Computed values

Formula	Case	Functional	Remark	Initial-state oxygen 1s core-electron binding energy minus its mean value in the film without defects [eV]	Initial-state oxygen 1s core-electron binding energy minus that of the same atom without the defect [eV]
amorphous mixed oxide of indium, gallium and zinc in the atomic proportions 3:1:1	O atom (bonded to 3 In and 1 Zn; 3.23 Å from the defect) at an O vacancy (charge +2; the missing O was bonded to 3 In; nearest metals In at 2.1 Å, In at 2.2 Å, In at 2.3 Å, In at 3.2 Å and In at 3.3 Å)	r2SCAN meta-GGA	not checked against measurements; a learned potential made the glass; without the cell's charged background, about 0.2 eV higher per unit of positive charge; with the core hole its sign may differ	0.33	0.34